Simulation summary

With PBE, we obtain for rutile-type CaBr₂ (uniaxial strain ∥ [110]: -2%) an orientationally averaged effective hole mass (harmonic average) of 1.721 m_e, an E_strain of 2.029 meV per atom and a σ_uniaxial (tensile > 0) of -0.889 GPa.

Calculations on Sb₂SSeTe [R3m] (biaxial ε_∥ = +1.5%, (0001) plane) with PBE+D3(BJ) yield an orientationally averaged effective hole mass (harmonic average) of 0.196 m_e, an E_strain of 3.223 meV per atom and a direction-averaged in-plane stress σ_ip (positive for tension) of 1.279 GPa.

With PBE+D3(BJ), we obtain for ordered W₀.₂₅Mo₀.₇₅S₀.₇₅Se₁.₂₅ [P3m1] (biaxial ε_∥ = -2.4%, (0001) plane) (remark: doubtful: the gap is so narrow that the bands may be inverted) an orientationally averaged effective hole mass (harmonic average) of 1.322 m_e.

Calculations on NiSnNb₂O₈ [C2/m] (biaxial ε_∥ = -0.5%, (001) plane) with PBE (remark: doubtful) yield an orientationally averaged effective hole mass (harmonic average) of 7.180 m_e.